interstitial O near the interface of amorphous HfO2 on monolayer MoS2, 5.5 Å into the amorphous HfO2 from interface 1, bonded to 1 Hf + 1 O at charge +1, bonded to 3 Hf at charge -2 by TASK (remark: one site in one model; includes a wider rearrangement of the stack; the defect moves or rebonds away from this site; its depth differs with its charge; the same calculation in HSE06 missed its lab check) → U_eff (q = 0) 1.04 eV, U_eff (q = -1) -0.31 eV
interstitial H near the interface of amorphous Al2O3 on bixbyite In2O3(001), 2.1 Å into the bixbyite In2O3 from interface 1, bonded to 1 O at charge +1, bonded to 1 In at charge -1 by hybrid DFT (HSE06) (remark: one site in one model; not converged with the cell's size; its depth differs with its charge; this method missed its lab check) → U_eff (q = 0) -3.25 eV